DFT results

DFT-r2SCAN gives an H atom (neighbours Ga at 1.63 Å (which has 3 O), In at 2.25 Å (5 O); nearest O at 2.64 and 2.67 Å) at an O vacancy holding one H (charge +1; as H on metal; the missing O was bonded to 2 Ga and 1 Zn; nearest metals Zn at 2.0 Å, Ga at 2.5 Å, Ga at 3.3 Å, In at 3.6 Å and In at 3.7 Å) in reduced-density amorphous InGaZnO₄ (ρ = 4.75 g cm⁻³) (remark: such values missed their lab check, which had only other elements; a learned potential made the glass; includes a lasting rearrangement of the glass) a nuclear quadrupole coupling constant C_Q of ²H of 0.053 MHz and an electric field gradient asymmetry parameter of 0.35.